Calculated properties

When a (11-22) slab of hexagonal Pd3Pb2Sb [P63/mmc] is calculated with DFT (PBEsol) (remark: perhaps lowered by a distortion), the surface formation energy is 0.9 J m-2. We ran DFT (r2SCAN) on a (3 3 1) slab of cubic LiTl2FeF6 [Fm-3m] and found that its surface formation energy is 0.3 J m-2. We ran r2SCAN+rVV10 on a (01-18) slab of rhombohedral NaMgN [R3m] (remark: may be polar) and found that its surface formation energy is 0.8 J m-2. When the (110) surface of Fe5SiB2 [I4/mcm] is calculated with DFT (r2SCAN), the surface formation energy is 2.4 J m-2. We ran DFT (r2SCAN) on a (0 1 1) slab of monoclinic Al2Zr5O13 [P2/m] and found that its surface formation energy is 0.6 J m-2. We ran DFT (r2SCAN) on a (1 1 3) slab of tetragonal Sc2CuGa8 [P4/mmm] and found that its surface formation energy is 0.8 J m-2. We ran DFT (r2SCAN) on a (1 0 0) slab of tetragonal Ni17BeGe6 [P4/nmm] (spin-restricted) and found that its surface formation energy is 2.3 J m-2. We ran DFT (r2SCAN) on a (0 0 1) slab of monoclinic Sm2Au9Al3 [C2/c] and found that its surface formation energy is 1.1 J m-2. We ran DFT (r2SCAN) on a (1 0 1) slab of tetragonal RbBa2GeO4F [I4/mcm] and found that its surface formation energy is 0.7 J m-2. When a (1 1 0) slab of cubic KBaNb2O6 [Fm-3m] is calculated with DFT (r2SCAN), the surface formation energy is 1.4 J m-2. When a (02-21) slab of rhombohedral Cs2HfGe2O6 [R-3m] is calculated with r2SCAN+rVV10, the surface formation energy is 1.3 J m-2. When a (10-10) slab of trigonal Rb2Na2Sn2Sb2BrCl [P-3m1] is calculated with r2SCAN+rVV10, the surface formation energy is 0.5 J m-2. When a (1 1 2) slab of tetragonal NaLiCa4Sb2O2 [I4/mmm] is calculated with r2SCAN+rVV10, the surface formation energy is 1.1 J m-2. When a (1 0 0) slab of cubic nitrogen trifluoride [I-43d] is calculated with r2SCAN+rVV10, the surface formation energy is 0.1 J m-2. When the (211) surface of AgWO3 [Pm-3m] is calculated with DFT (r2SCAN) (remark: perhaps lowered by a distortion), the surface formation energy is 1.0 J m-2. We ran DFT (r2SCAN) on the (100) surface of Mg2PdZnGe2 [P-4m2] and found that its surface formation energy is 1.0 J m-2. We ran r2SCAN+rVV10 on a (0001) slab of rhombohedral NaInSnP2 [R3m] (remark: may be polar) and found that its surface formation energy is 0.6 J m-2. We ran r2SCAN+rVV10 on a (11-21) slab of trigonal Sc2Zr3Te6 [P-31m] and found that its surface formation energy is 0.9 J m-2. When a (0 1 0) slab of monoclinic Na3SnCl7 [Cm] is calculated with r2SCAN+rVV10, the surface formation energy is 0.2 J m-2. We ran r2SCAN+rVV10 on a (10-10) slab of hexagonal Sc2AsTe [P63/mmc] and found that its surface formation energy is 1.0 J m-2. When a (1 0 0) slab of tetragonal NaBiSe2 [I41/amd] is calculated with r2SCAN+rVV10, the surface formation energy is 0.4 J m-2. When a (1 1 0) slab of tetragonal ZnAl2SnN4 [I-42m] is calculated with DFT (r2SCAN), the surface formation energy is 2.1 J m-2. When a (1 0 6) slab of tetragonal In3Ga3As2P4 [I-42d] is calculated with DFT (r2SCAN), the surface formation energy is 0.7 J m-2. We ran DFT (r2SCAN) on the (010) surface of CdZn2O3 [Imm2] and found that its surface formation energy is 1.1 J m-2.